K3CuO3 in P6_3/m by r2SCAN => density 2.75 g/cm³, energy relative to competing phases 62 meV/atom, energy of cohesion 3.31 eV per atom
Ca3Al2As4 in C2/c by diffusion Monte Carlo on cohesion (with LDA's fixed nodes) => diffusion Monte Carlo cohesive energy 3.75 eV per atom
NbV4O5 in C2/m by r2SCAN+U => density 5.99 g/cm³
Ce2Ni12P7 in P-6 by r2SCAN (remark: the magnetic order is undecided) => net magnetic moment μ 0.0 Bohr magnetons per atom
Fe3CrO6 in R32 by r2SCAN+U => largest local moment 3.91 μB, magnetization 0.00 T, ferromagnetic stabilization energy relative to the lowest competing magnetic order -190 meV per magnetic atom
CsK2Cd3As3 in P63/mcm by HSE06 => calculated lowest direct bandgap 0.53 eV
Ba2MnFeO6 in R-3m by PBE+U => largest local moment 3.83 μB, magnetization 0.35 T, ferromagnetic stabilization energy relative to the lowest competing magnetic order -14 meV per magnetic atom
Na3Ru2P2 in I4/mmm by r2SCAN => net magnetic moment μ 0.0 Bohr magnetons per atom